DFT results

Zr2Au4Al3 in Cmce by r2SCAN → volume 18 Å³/atom
orthorhombic ScFeRh2Sb2 in Pmn2_1 by r2SCAN → volume 19 Å³/atom
Tl5PaTe5 in C2/m by r2SCAN+rVV10 → volume 38 Å³/atom
monoclinic LaRuGe2 in P2_1/m by r2SCAN → volume 21 Å³/atom
tetragonal Ba2PdZn3Ga4 in P-4m2 by r2SCAN → volume 22 Å³/atom
hexagonal YMgZn in P-62m by r2SCAN → volume 23 Å³/atom
Y4Sb2PTe in P2/m by r2SCAN+rVV10 → volume 28 Å³/atom
monoclinic C13H15N3O3 in Cc by r2SCAN+rVV10 → volume 9 Å³/atom
monoclinic Ca2Mg3Ag2 in C2/m by r2SCAN → volume 25 Å³/atom
tetragonal LaAu2GaAl in P4/nmm by r2SCAN → volume 21 Å³/atom
rhombohedral Sc2CrRe3 in R-3m by r2SCAN → volume 17 Å³/atom
tetragonal K4TlCl5 in I4/m by r2SCAN+rVV10 → volume 31 Å³/atom
hexagonal Hf3CoIrCuAl3 in P-6 by r2SCAN → volume 16 Å³/atom
SrCaPdCu in Amm2 by r2SCAN → volume 26 Å³/atom
tetragonal NbFe2Pt in P4/mmm by r2SCAN → volume 14 Å³/atom
trigonal LiPbMnCl6 in P-31c by r2SCAN+U → volume 24 Å³/atom
orthorhombic ScPtIn4 in Cmcm by r2SCAN → volume 22 Å³/atom
Zr2Cr30P19 in P-6 by r2SCAN → volume 13 Å³/atom
Cs3La2TbSe6 in C2/m by r2SCAN+rVV10 → volume 35 Å³/atom
Na6GaAs3 in P-1 by r2SCAN → volume 24 Å³/atom
tetragonal Ni5Rh2Ir in I4/mmm by r2SCAN → volume 12 Å³/atom
Sr3Al in Cmcm by r2SCAN → volume 44 Å³/atom
orthorhombic La2AuAlSe5 in Cmc2_1 by r2SCAN+rVV10 → volume 25 Å³/atom
rhombohedral Li7UO6 in R3 by r2SCAN+U → volume 10 Å³/atom